Computed values

| crystal | space group | system | theory | result |
|---|---|---|---|---|
| ordered Hg0.25Zn0.75S | Pmn21, orthorhombic | Sb incorporated on the S sublattice (SbS) | the study of a defect (r2SCAN, against HSE06's band edges) | mid-gap defect formation energy in the most favourable chemical-potential limit 2.48 eV |
| NbTe3(10-1) surface | P21/m, monoclinic | - | rev-vdW-DF2 | work function φ 4.69 eV |
| BaMg5Cu2 | Immm, orthorhombic | - | DFT (r2SCAN) | density 3.38 g/cc; energy relative to competing phases 50 meV/atom; cohesive energy 2.35 eV/atom; Fermi-level density of states 0.68 per eV per atom |
| Y4C5 | Pbam | dilute F solute | DFT (r2SCAN) | ΔH_sol(F on C site) -4.99 eV; solution energy of F on the C site at saturation 1.14 eV; volume change per F atom substituting for C -2.1 Å^3 |
| Ca5Au4 | P21/c | (001) surface | DFT (r2SCAN) | E_surf 0.70 J/m² |
| CdSb2 | I4122, tetragonal | - | r2SCAN+rVV10 | crystal elongation from the Wulff construction 1.16; Wulff shape flatness 1; area fraction of the dominant facet family in the Wulff shape 63 %; mean surface energy of the equilibrium morphology 0.499 J/m²; formation energy E_f of 5 nm NPs 0.089 eV/atom; equilibrium morphology sphericity 0.95 |
| Ti6Ni16Si7 G-phase(110) surface | - | NM calculation | DFT (r2SCAN) | E_surf 2.33 J/m² |
| As2Te2Se | R-3m, rhombohedral | - | the single-layer tool (HSE06, on r2SCAN+rVV10's structure) | HSE06 energy gap of a single layer in vacuum 1.21 eV |
| BaZnOSe | P63mc | (10-10) surface | DFT (r2SCAN) | r2SCAN-calculated energy of nondissociative adsorption of H2 -0.08 eV |
| KV3O7 | C2/m, monoclinic | - | r2SCAN+U | E_f -2.45 eV/atom |
| HfPtZn | Cmcm | neutral Zn vacancy, Zn-rich | DFT (r2SCAN) | energy of formation 1.28 eV |
| NaPrF4 | P1, triclinic | - | r2SCAN+rVV10 | mean atomic volume 13.3 Å3/atom |
| Cd2ZnTe3 | Cc, monoclinic | - | r2SCAN+rVV10 | area fraction of the dominant facet family in the Wulff shape 33 %; equilibrium morphology sphericity 0.90 |
| NbSiAs | P4/nmm | (001) surface | BEEF-vdW, on RPBE's structures | adsorption energy ΔE_H calculated with the BEEF-vdW functional 0.13 eV |
| antifluorite Li2Se | Fm-3m | (331) surface | r2SCAN+rVV10 | E_surf 0.54 J/m² |
| PtSi15C16 | I-42m, tetragonal | - | DFT (r2SCAN) | highest magnetic moment on any atom 0.35 Bohr magnetons; J_s 0.00 T; ferromagnetic stabilization energy relative to the lowest competing magnetic order -18 meV per magnetic atom |